First-principles data

4H-silicon carbide, Ru_Si, 4H polytype, charge +1, spin 1/2, on the hexagonal site of Si, about C1 symmetry, nucleus: Si with 4 C at 1.88 to 1.91 Å, 3.11 Å from the atom with the most spin; r²SCAN on HSE06 geometries (remark: sensitive to the k-mesh; the isotropic part lacks core polarization); isotropic HFCC of ²⁹Si: -26.0 MHz; ²⁹Si anisotropic hyperfine parameter b (with A∥ = a + 2b): -4.36 MHz
diamond cubic Si (Fd-3m), Se on Si's site next to interstitial Ni, charge +1, spin 1/2, about Cs symmetry, nucleus: Si with 4 Si at 2.35 to 2.36 Å, 5.8 Å from the atom with the most spin, mean of 2 alike; PBEsol on HSE06 geometries (remark: probably depends on the cell's size; the isotropic part lacks core polarization); isotropic HFCC of ²⁹Si: -16.5 MHz; ²⁹Si anisotropic hyperfine parameter b (with A∥ = a + 2b): -0.51 MHz